Computed values

Crystal	Case	Method	Remark	Result
clean (100) surface of TiN	reaction Hf(NMe2)4 → C8H23HfN4* + H* (by C-H scission, on the surface's metal atoms; Hf(NMe2)4 = tetrakis(dimethylamido)hafnium) at a full inhibitor layer of pyridine (bound by pyridine → C5H4N* + ½ H2; 4.5 per nm²), less one molecule per cell,, 1.78 nm² cell, gas at 10 Pa	transition-state theory on rev-vdW-DF2//r2SCAN+rVV10	not checked against measurements; a higher saddle may lie on the way; its electronic state is in doubt; with estimated vibrations	Arrhenius activation energy referenced to the adsorbed state at 250 °C 2.36 eV; lg(k/s⁻¹) for the reaction starting from the adsorbed state, 250 °C -15.0
amorphous SiO$_2$ surface with an OH density of 4.1 nm⁻²	reaction O-H* + Mo(NMe2)4 → O-Mo(NMe2)3* + HNMe2 (Mo(NMe2)4 = tetrakis(dimethylamido)molybdenum) at a full inhibitor layer of (dimethylamino)trimethylsilane (bound by SiMe3(NMe2) + H* → SiC3H9* + C2H7N; 2.8 per nm²), less one molecule per cell,, 1.45 nm² cell, gas at 10 Pa	transition-state theory on optB88-vdW//r2SCAN+rVV10	not checked against measurements; from a constrained structure, not a true saddle; its electronic state is in doubt; one patch of a glass that a learned potential made; the slab has a lower form; with estimated vibrations	Arrhenius activation energy referenced to the adsorbed state at 250 °C 0.97 eV; lg(k/s⁻¹) for the reaction starting from the adsorbed state, 250 °C 0.5; log10 of the rate constant of the reverse reaction in s⁻¹ at 250 °C 1.8; lg of the reactive collision probability at the surface at 250 °C -10.0